Calculated properties

When tetragonal silicon disulfide is calculated with DFT (r2SCAN) (remark: signs depend on the cell's orientation), the electronic part of the linear electro-optic coefficient r41 is -1.89 pm/V and the electronic part of the linear electro-optic coefficient r63 is -1.94 pm/V.

When Cs₂LiPO₄ (Cmc2₁) is calculated with DFT (r2SCAN) (remark: signs depend on the cell's orientation), the electronic part of the linear electro-optic coefficient r33 is 0.99 pm/V, the electronic part of the linear electro-optic coefficient r13 is -0.86 pm/V, the electronic part of the linear electro-optic coefficient r51 is -0.88 pm/V, the electronic part of the linear electro-optic coefficient r42 is 0.36 pm/V and the electronic part of the linear electro-optic coefficient r23 is 0.36 pm/V.

When Mg₂GeSiN₄ (Pmn2₁) is calculated with DFT (r2SCAN) (remark: signs depend on the cell's orientation), the electronic part of the linear electro-optic coefficient r33 is 0.14 pm/V, the electronic part of the linear electro-optic coefficient r13 is 0.11 pm/V, the electronic part of the linear electro-optic coefficient r51 is 0.11 pm/V, the electronic part of the linear electro-optic coefficient r23 is -0.30 pm/V and the electronic part of the linear electro-optic coefficient r42 is -0.28 pm/V.

When BaCu₂SnSeS₃ (P1) is calculated with r²SCAN and r²SCAN+rVV10 (remark: signs depend on the cell's orientation), the electronic part of the linear electro-optic coefficient r22 is 5.75 pm/V, the electronic part of the linear electro-optic coefficient r43 is -5.97 pm/V, the electronic part of the linear electro-optic coefficient r32 is -4.29 pm/V, the electronic part of the linear electro-optic coefficient r11 is -3.40 pm/V, the electronic part of the linear electro-optic coefficient r21 is 4.27 pm/V and the electronic part of the linear electro-optic coefficient r62 is 2.98 pm/V.